DFT results

LiNbO2 (lithium niobite) in P63/mmc, (0001) in-plane biaxial strain of -0.5%; GW (G0W0@PBE) (remark: doubtful: the step to a band edge, which was taken from another method's bands, may not hold here); calculated E_g: 2.4 eV
titanium chromium nitride Ti5Cr2N7 in C2/m, C2/m ordering, 33% unlike pairs; GGA-PBEsol; mass per unit volume: 5.787 g/cc; average nearest-neighbor distance: 2.042 Å; lattice parameter along the a axis: 9.787 Å; cell parameter along the b axis: 2.959 Å; unit-cell edge length c: 8.800 Å; conventional unit cell angle β: 96.36 °
Si3C2Ge in P3m1; rev-vdW-DF2; formation enthalpy: 0.1 eV per atom
potassium lanthanum tin oxide KLaSn2O6 in P4/mmm, (001) in-plane biaxial strain of +1.5%; GGA-PBE; V/N: 14 A^3/atom
bismuth aluminum oxide BiAlO3 in R3m; GW (G0W0@PBEsol); calculated E_g: 3.5 eV
WMoO6 in P21, +0.8% biaxial strain in the (001) plane; GGA-PBE; calculated E_g: 1.2 eV
rock-salt AgCl in Fm-3m; GW (G0W0@PBE); calculated E_g: 2.1 eV; vs measured: band gap = 3.2 eV (indirect)
Ba2FeNbO6 in P4/mmm, at 7.5 GPa; r²SCAN; electronic density of states near the Fermi level (within about 0.2 eV): 0.135 states/eV per atom; near-E_F spin polarization: -45.28 %; maximum spin magnetic moment on a single atom: 3.764 μ_B
GeBiSbTe4, ultrathin sheet, biaxial strain ε_∥ = +1%; GGA-PBE; average nearest-neighbor distance: 3.020 Å; thickness between the outermost atoms: 11.15 Å; shortest Sb–neighbor distance in the first coordination shell: 3.035 Å; largest Sb–ligand distance in the first coordination shell: 3.205 Å
Sc2GaAlO6 in R3; GGA-PBE; lattice parameter along the a axis: 5.171 Å; unit-cell edge length c: 13.68 Å; mass per unit volume: 4.446 g/cc; average nearest-neighbor distance: 1.955 Å
W2S3Se, ultrathin sheet; LDA; m_h* (harmonic average over directions): 0.432 m0
beta-silicon nitride, at a pressure of 10 GPa; WC; m_h* (harmonic average over directions): 0.982 m0
gallium indium nitride GaInN2 in P3m1; PET-MAD-S 1.6 (machine-learned potential); V/N: 13 A^3/atom
SiZr2GeO8 in Pmm2; GGA-PBEsol; formation enthalpy: -2.6 eV per atom
scandium aluminum bismuth oxide Sc2AlBiO6 in R3, R3 ordering, 88% unlike pairs; GGA-PBEsol; energy per atom referenced to the R3-ordered phase with 100% unlike pairs: -15.55 meV/atom
SiGe in Cm; SevenNet-l3i5 (machine-learned potential); bulk modulus K: 78 GPa